DFT results

Q: What does Meep, on r2SCAN give for tetragonal GdIrSi3 (I4mm)?
A: The wire-grid extinction ratio at 248 nm is 28.7 dB and the wire-grid transmittance at 248 nm is 46 %.

Q: What does Meep, on r2SCAN+U with the gap of HSE06 give for triclinic K2Cu3Ge5O14 (P-1)?
A: The wire-grid extinction ratio at 248 nm is 2.6 dB and the wire-grid transmittance at 248 nm is 88 %.